Calculations on MoNi5Si6 (P4mm) with GGA-PBEsol yield a softest optical mode frequency at q = 0 (negative if unstable) of 92.24 cm-1.